Calculated properties

* VW intermetallic (Cmmm, No. 65): MACE-MPA-0 (machine-learned potential) polycrystalline shear modulus in the Voigt-Reuss-Hill approximation 97.66 GPa, polycrystalline Young's modulus (Hill) 262.8 GPa, Poisson's ratio from the Hill-averaged bulk and shear moduli 0.345, longitudinal wave velocity of the polycrystalline aggregate 5.625 km/s, transverse acoustic velocity v_T in polycrystalline form 2.735 km/s, elastic-constant Debye temperature T_D 371.5 K
* magnesium silver zirconium selenide MgAg2ZrSe4 (I-4, No. 82): r²SCAN+D3(BJ) average volume per atom 26.9 A^3/atom